{"compound": "LiInSe2", "space_group": "Pna21", "method": "r2SCAN+rVV10", "formation energy [eV per atom]": -1.03}
{"compound": "Lu7Ni2Te2", "space_group": "Imm2", "method": "DFT (r2SCAN)", "formation energy [eV per atom]": -0.70}
{"compound": "Cs6Br3ClF2", "space_group": "C2/m, #12", "method": "r2SCAN+rVV10", "formation energy [eV per atom]": -2.33}
{"compound": "MnFe6Ge6", "space_group": "P6/mmm, #191", "method": "DFT (r2SCAN)", "formation energy [eV per atom]": -0.04}
{"compound": "Mg4Co2In5", "space_group": "P2/m", "method": "DFT (r2SCAN)", "formation energy [eV per atom]": -0.01}
{"compound": "NaLu(SeO4)2", "space_group": "C2/m", "method": "DFT (r2SCAN)", "formation energy [eV per atom]": -1.63}
{"compound": "PaNp2S6", "space_group": "Immm", "method": "DFT (r2SCAN)", "formation energy [eV per atom]": -1.95}
{"compound": "Cs2Pt(CN)4", "space_group": "Imma, #74", "method": "DFT (r2SCAN)", "formation energy [eV per atom]": -0.28}